Computed values

transition-state theory on PBEsol predicts that Zn/Ru(0001) (single adatom, B step, triangular microfacet) (remark: the same calculation in r2SCAN+rVV10 missed its lab check on barriers; only a scale, as the barrier is under 3 kT) has a single-path rate of terrace migration by hopping at 250 °C of 1.8e+11 s⁻¹ and a single-path rate of terrace migration by hopping at 400 °C of 3e+11 s⁻¹.
transition-state theory on r2SCAN+rVV10 with PBEsol's prefactor predicts that a single Sn adatom at a close-packed step of Rh(100) (remark: this method missed its lab check on barriers; the program warned about an electronic state; the slab's magnetism may be an artefact) has a single-path rate of terrace migration by hopping at 25 °C of 0.45 s⁻¹, a single-path rate of terrace migration by hopping at 100 °C of 170 s⁻¹, a single-path rate of terrace migration by hopping at 250 °C of 140000 s⁻¹ and a single-path rate of terrace migration by hopping at 400 °C of 6e+06 s⁻¹.
transition-state theory on r2SCAN+rVV10 gives Ni/Au(111) (single adatom, B step, triangular microfacet) (remark: this method missed its lab check on barriers; the adatom is metastable, as it's lower once it enters or rearranges the surface; only a scale, as the barrier is under 3 kT) a single-path rate of terrace migration by hopping at 250 °C of 1.3e+11 s⁻¹ and a single-path rate of terrace migration by hopping at 400 °C of 2.2e+11 s⁻¹.
transition-state theory on RPBE with r2SCAN+rVV10's prefactor predicts that a single Pd adatom at a B step (with a triangular microfacet) of Zn(0001) (remark: the same calculation in r2SCAN+rVV10 missed its lab check on barriers; a lower route may have been missed; a lower site may have been missed; the adatom is metastable, as it's lower once it enters or rearranges the surface; the prefactor is assumed, and may be tenfold off) has a single-path rate of terrace migration by hopping at 25 °C of 3e+07 s⁻¹, a single-path rate of terrace migration by hopping at 100 °C of 2.7e+08 s⁻¹, a single-path rate of terrace migration by hopping at 250 °C of 3.3e+09 s⁻¹ and a single-path rate of terrace migration by hopping at 400 °C of 1.3e+10 s⁻¹.
transition-state theory on r2SCAN+rVV10 with PBEsol's prefactor predicts that the Cr monomer at an A step (square microfacet) on Pt(111) (remark: this method missed its lab check on barriers; the slab's magnetism may be an artefact) has a single-path rate of terrace migration by hopping at 25 °C of 9e+09 s⁻¹, a single-path rate of terrace migration by hopping at 100 °C of 2.8e+10 s⁻¹ and a single-path rate of terrace migration by hopping at 250 °C of 1e+11 s⁻¹.
transition-state theory on RPBE gives the Hf monomer at an A step (square microfacet) on Ni(111) (remark: the same calculation in r2SCAN+rVV10 missed its lab check on barriers) a single-path rate of terrace migration by hopping at 25 °C of 5.6e+10 s⁻¹.
transition-state theory on PBEsol with r2SCAN+rVV10's prefactor gives the Rh monomer at an A step (square microfacet) on Os(0001) (remark: the same calculation in r2SCAN+rVV10 missed its lab check on barriers) a single-path rate of terrace migration by hopping at 25 °C of 250 s⁻¹, a single-path rate of terrace migration by hopping at 100 °C of 28000 s⁻¹, a single-path rate of terrace migration by hopping at 250 °C of 6.1e+06 s⁻¹ and a single-path rate of terrace migration by hopping at 400 °C of 1.2e+08 s⁻¹.
transition-state theory on RPBE with r2SCAN+rVV10's prefactor gives a single W adatom at an A step (with a square microfacet) of Ag(111) (remark: the same calculation in r2SCAN+rVV10 missed its lab check on barriers; the adatom is metastable, as it's lower once it enters or rearranges the surface; only a scale, as the barrier is under 3 kT) a single-path rate of terrace migration by hopping at 25 °C of 2.1e+11 s⁻¹, a single-path rate of terrace migration by hopping at 100 °C of 2.9e+11 s⁻¹, a single-path rate of terrace migration by hopping at 250 °C of 4.2e+11 s⁻¹ and a single-path rate of terrace migration by hopping at 400 °C of 5.2e+11 s⁻¹.